We ran HISS on oxygen-vacancy–fluorine complex near the interface of an amorphous SiO<sub>2</sub> film on amorphous InGaZnO<sub>4</sub> (0.8 Å into the amorphous InGaZnO4 from interface 1) (remark: one site in one model; shallow levels aren't counted) and found that its stable charge across the gap of amorphous InGaZnO4 is 1 e.
We ran DFT (r2SCAN) on W substituting for Ga, with H added, near the a-Al<sub>2</sub>O<sub>3</sub>/a-InGaZnO<sub>4</sub> interface (6.7 Å into the amorphous InGaZnO4 from interface 1) (remark: one site in one model; shallow levels aren't counted; includes a wider rearrangement of the stack) and found that its stable charge across the gap of amorphous InGaZnO4 is 4 e.
When interstitial H near the interface of amorphous HfO2 on amorphous InGaZnO4 (1.7 Å into the amorphous HfO2 from interface 1, bonded to 1 O at charge +1, bonded to 1 O at charge -1) is calculated with hybrid DFT (HSE06) (remark: one site in one model; shallow levels aren't counted), the stable charge across the gap of amorphous InGaZnO4 is 1 e.